Computed values

amorphous SiO2 with 4.1 OH per nm², MoCl5 adsorbed on a full inhibitor layer of (dimethylamino)dimethyl(3,3,3-trifluoropropyl)silane (bound by SiMe2(C2H4CF3)(NMe2) + H* → SiC5H10F3* + C2H7N; 2.1 per nm²), 1.45 nm² cell, gas at 10 Pa by transition-state theory on optB88-vdW//r2SCAN+rVV10 (remark: not checked against measurements; one patch of a glass that a learned potential made; the slab has a lower form; with estimated vibrations) => log10 of the equilibrium fractional coverage by the intact molecule, ignoring reactions (400 °C) -7.5
bare Ru(0001), reaction RuO4 → RuO4* (between the inhibitors) at a full inhibitor layer of 1-hexyne (bound by BuCCH → C6H9* + ½ H2; 6.3 per nm²), less one molecule per cell,, 1.57 nm² cell by optB88-vdW//r2SCAN+rVV10 (remark: not checked against measurements; the adsorbed precursor is ionized, so this holds only at about one per cell; the top may be a constrained point on the way into the layer) => activation barrier (from the adsorbed state) 0.25 eV
HfO<sub>2</sub> (amorphous, 6.7 surface F per nm²), reaction HfCl4 → HfCl3* + Cl* at a full inhibitor layer of aniline (bound by aniline → aniline*; 3.3 per nm²), less one molecule per cell,, 1.19 nm² cell by rev-vdW-DF2//r2SCAN+rVV10 (remark: not checked against measurements; in the adsorbed product the ligand only bridges to the surface; one patch of a glass that a learned potential made; the slab has a lower form) => reaction energy (from the separated reactants to the adsorbed products) -1.49 eV
bare W(110), reaction Y(MeCp)3 → C18H20Y* + H* (by C-H scission; Y(MeCp)3 = tris(methylcyclopentadienyl)yttrium) at a full inhibitor layer of (dimethylamino)trimethylsilane (bound by SiMe3(NMe2) → SiC5H14N* + ½ H2; 2.0 per nm²), 1.48 nm² cell by r2SCAN+rVV10 (remark: the inhibitors move aside, over an unknown barrier) => Bader charge of the reacting C atom at the transition state -0.20 e, Bader charge of the reacting H atom at the transition state -0.19 e
bare Cu(100), reaction Ru(tmm)(CO)3 → Ru(tmm)(CO)2* + CO* (Ru(tmm)(CO)3 = tricarbonyl(trimethylenemethane)ruthenium), 1.01 nm² cell, gas at 10 Pa by transition-state theory on r2SCAN+rVV10 (remark: this method missed its lab check on sticking probabilities; a higher saddle may lie on the way; the adsorbed molecule has a nearly broken bond; the product can fall back, so it assumes a further step that takes 1 s) => log10 of the net rate per site in s⁻¹, ignoring competing reactions (150 °C) 1.1, log10 of the net rate per site in s⁻¹, ignoring competing reactions (250 °C) 1.0, log10 of the net rate per site in s⁻¹, ignoring competing reactions (350 °C) 1.0, log10 of the net rate per site in s⁻¹, ignoring competing reactions (450 °C) 0.9
bare TiN(100) surface, reaction [C8H18O3P]* + Mo(CO)6 → [C8H18O3P]Mo(CO)5* + CO at a full inhibitor layer of octylphosphonic acid (bound by OctPO3H2 → PC8H18O3* + ½ H2; 5.0 per nm²), 1.78 nm² cell by rev-vdW-DF2//r2SCAN+rVV10 (remark: not checked against measurements; from a constrained structure, not a true saddle; its electronic state is in doubt) => activation barrier (from the adsorbed state) 4.13 eV